Computed values

Q: What does r2SCAN+rVV10 give for a shorted capacitor of polar (Pca21) Hf0.5Zr0.5O2 (001) between Mo(110) electrodes (8 cation planes thick, ordered alloy, bcc Mo strained to fit the film, abrupt single-domain model, polarization counted from cubic fluorite, at the interface that the polarization points toward) (remark: not checked against measurements; the film reconstructed here)?
A: The areal number density of film Zr to electrode Mo contacts is 13.9 per nm², the minimum distance between Zr in the film and Mo in the electrode is 2.80 Å and the average Zr–Mo contact length (Zr in the film, Mo in the electrode) is 3.18 Å.